formula; symmetry; theory; result
BaGaSn₃; I4mm, No. 107; r2SCAN; "Ba 5p PDOS per atom integrated over occupied states 6.0; barium 5p band centre (filled states only, Fermi level at zero) -14.46 eV; Ga 4s PDOS per atom integrated over occupied states 1.2; gallium 4s band centre (filled states only, Fermi level at zero) -6.63 eV; Ga 4p PDOS per atom integrated over occupied states 2.3; gallium 4p band centre (filled states only, Fermi level at zero) -3.66 eV"
Na₂PuBr₅; Cmcm, No. 63; r2SCAN+U; "Pu 6d PDOS per atom integrated over occupied states 1.8; Pu 5f PDOS per atom integrated over occupied states 5.3; normalized first moment of the occupied Pu 5f projected density of states about the VBM -0.66 eV; Br 4p PDOS per atom integrated over occupied states 5.5; normalized first moment of the occupied Br 4p projected density of states about the VBM -1.96 eV"
KLiInCl₃; P2₁/m, No. 11; r2SCAN+rVV10; "K 3p PDOS per atom integrated over occupied states 6.0; normalized first moment of the occupied K 3p projected density of states about the VBM -12.62 eV; In 5s PDOS per atom integrated over occupied states 1.8; normalized first moment of the occupied In 5s projected density of states about the VBM -1.92 eV; In 5p PDOS per atom integrated over occupied states 0.9; Cl 3p PDOS per atom integrated over occupied states 5.7"
Li₂NiH₆; Fm3̄m, No. 225; r2SCAN; "Ni 3d PDOS per atom integrated over occupied states 8.7; normalized first moment of the occupied Ni 3d projected density of states about the VBM -1.49 eV; H 1s PDOS per atom integrated over occupied states 1.3; normalized first moment of the occupied H 1s projected density of states about the VBM -2.25 eV"
La₃Ag₄In₇; C2/m, No. 12; r2SCAN; "In 5s PDOS per atom integrated over occupied states 1.2; indium 5s band centre (filled states only, Fermi level at zero) -5.60 eV; In 5p PDOS per atom integrated over occupied states 2.2; indium 5p band centre (filled states only, Fermi level at zero) -2.51 eV"
Ru₂WAl; Fm3̄m, No. 225; r2SCAN; "Ru 4d PDOS per atom integrated over occupied states 7.4; ruthenium 4d band centre (filled states only, Fermi level at zero) -3.86 eV; W 5d PDOS per atom integrated over occupied states 4.7; tungsten 5d band centre (filled states only, Fermi level at zero) -4.35 eV; Al 3p PDOS per atom integrated over occupied states 2.2; aluminum 3p band centre (filled states only, Fermi level at zero) -4.81 eV"
RbK₂TbV₂O₈; P3̄m1, No. 164; r2SCAN; "V 3d PDOS per atom integrated over occupied states 3.0; normalized first moment of the occupied V 3d projected density of states about the VBM -2.72 eV; O 2p PDOS per atom integrated over occupied states 4.9; normalized first moment of the occupied O 2p projected density of states about the VBM -1.65 eV"
Na₂TlInS₄; P2/m, No. 10; r2SCAN; "Tl 6s PDOS per atom integrated over occupied states 1.1; normalized first moment of the occupied Tl 6s projected density of states about the VBM -5.82 eV; Tl 6p PDOS per atom integrated over occupied states 1.5; In 5s PDOS per atom integrated over occupied states 0.9; normalized first moment of the occupied In 5s projected density of states about the VBM -5.43 eV; In 5p PDOS per atom integrated over occupied states 1.5"
C₃₂H₂₂O₂; P1̄, No. 2; r2SCAN+rVV10; "C 2p PDOS per atom integrated over occupied states 2.7; normalized first moment of the occupied C 2p projected density of states about the VBM -5.50 eV; H 1s PDOS per atom integrated over occupied states 0.7; normalized first moment of the occupied H 1s projected density of states about the VBM -6.58 eV; O 2p PDOS per atom integrated over occupied states 4.5; normalized first moment of the occupied O 2p projected density of states about the VBM -4.64 eV"
LaNi₃Ga; Imma, No. 74; r2SCAN; "Ga 4s PDOS per atom integrated over occupied states 1.3; gallium 4s band centre (filled states only, Fermi level at zero) -7.20 eV; Ga 4p PDOS per atom integrated over occupied states 2.5; gallium 4p band centre (filled states only, Fermi level at zero) -3.04 eV"
Zr₂Co₃Ga₄; Fmmm, No. 69; r2SCAN; "Ga 4p PDOS per atom integrated over occupied states 2.3; gallium 4p band centre (filled states only, Fermi level at zero) -3.50 eV"
NpZr₃N₆; R3̄, No. 148; r2SCAN; "N 2p PDOS per atom integrated over occupied states 3.9; normalized first moment of the occupied N 2p projected density of states about the VBM -2.60 eV"